Computed values

formula  case  method  remark  result
hydroxylated rutile SnO2(110) at terminal and bridging OH coverages of 4.7 and 4.7 per nm²  reaction O-H* + AlMe3 → O-AlMe2* + CH4 (first ligand exchange), lateral cell area of 1.29 nm²  r2SCAN+rVV10  other bonds change too; sensitive to the slab's thickness  net Bader charge of the reacting H atom at the saddle point 0.52 e; net Bader charge of the reacting Al atom at the saddle point 2.43 e; net Bader charge of the reacting C atom at the saddle point -0.67 e
hydroxylated monoclinic ZrO2(-111), with 2.3 terminal OH, 2.3 bridging OH and 2.3 H2O per nm²  reaction O-H* + InMe3 → O-InMe2* + CH4 (first ligand exchange), 1.33 nm² cell  r2SCAN+rVV10  -  net Bader charge of the reacting H atom at the saddle point 0.46 e; net Bader charge of the reacting In atom at the saddle point 1.42 e; net Bader charge of the reacting C atom at the saddle point -0.46 e
monoclinic HfO2(-111) with hydroxyl coverages of 2.3 OH/nm² (terminal) and 2.3 OH/nm² (bridging)  reaction O-H* + W(NtBu)2(NMe2)2 → O-W(NtBu)2(NMe2)* + HNMe2 (first ligand exchange), lateral cell area of 1.31 nm²  r2SCAN+rVV10  -  net Bader charge of the reacting H atom at the saddle point 0.56 e; net Bader charge of the reacting W atom at the saddle point 2.54 e; net Bader charge of the reacting N atom at the saddle point -1.19 e
otherwise H-terminated InN(0001)  reaction SiH3* + H* → SiH4(g) (recombinative desorption) at two neighbouring top atoms (In-SiH3 and In-H), three out of four top-layer atoms carry H, 1.30 nm² simulation cell  r2SCAN+rVV10  its electronic state is in doubt  net Bader charge of the reacting H atom at the saddle point -0.57 e; net Bader charge of the reacting Si atom at the saddle point 2.24 e
hydroxylated α-Al2O3(0001), with 15.3 bridging OH per nm²  reaction O-H* + O-Ta(OH)4* → (O)2Ta(OH)3* + H2O (condensation; following O-H* + TaCl5 → O-TaCl4* + HCl and then O-TaCl4* + H2O → O-TaCl3(OH)* + HCl and then O-TaCl3(OH)* + H2O → O-TaCl2(OH)2* + HCl and then O-TaCl2(OH)2* + H2O → O-TaCl(OH)3* + HCl and then O-TaCl(OH)3* + H2O → O-Ta(OH)4* + HCl; the grafted Ta is bonded to one O and two OH of the surface), 1.37 nm² cell  r2SCAN+rVV10  charges from the smooth valence density  q_Bader(reacting H) at the TS 0.64 e; q_Bader(reacting Ta) at the TS 2.96 e
NH2/NH-terminated β-Si3N4(0001) (6.0 and 6.0 nm⁻², respectively)  reaction Ta-N-H* + Ti(NMe2)4 → Ta-N-Ti(NMe2)3* + HNMe2 (next cycle's ligand exchange; following N-H* + TaCl5 → N-TaCl4* + HCl and then N-TaCl4* + NH3 → N-TaCl3(NH2)* + HCl and then N-TaCl3(NH2)* + NH3 → N-TaCl2(NH2)2* + HCl and then N-TaCl2(NH2)2* + NH3 → N-TaCl(NH2)3* + HCl and then N-TaCl(NH2)3* + NH3 → N-Ta(NH2)4* + HCl; the grafted Ta is bonded to one NH of the surface), lateral cell size 1.50 nm²  r2SCAN+rVV10  other bonds change too; charges from the smooth valence density  q_Bader(reacting H) at the TS 0.48 e; q_Bader(reacting Ti) at the TS 2.13 e